Calculated properties

crystal; symmetry; case; method; remark; work function [eV]
MoCoNi2; I4/mmm; (100) surface, 8.7 Å film; WC; -; 4.8
CsRbTlBi; Imm2; (010) surface, 9.4 Å film; DFT-PBEsol; -; 2.3
GdTe₃; -; selenium atom occupying a tellurium lattice site (Se_Te) (6-fold site) in a sheet, sublattice concentration 1/24; HISS; doubtful; 5.0
Sn₄Co; I4₁/acd; (110) slab, thickness t = 8.7 Å; HSE12; -; 4.3
GaIrY; Pnma; (001) slab, thickness t = 15.4 Å; DFT (LDA); -; 2.7
NiLaGeN; P4/nmm; (100) slab, thickness t = 3.8 Å; optB88-vdW; -; 2.8
TiScGe₄; -; (010) slab, ca. 9 Å thick, in the ordered crystal's own setting, outermost Sc sites occupied by Lu; hybrid DFT (HSE06); -; 4.3
In₃CuIr₂Mg₃; P-62m; (10-10) slab, thickness t = 6.6 Å; r2SCAN+D3(BJ)-ATM; -; 4.1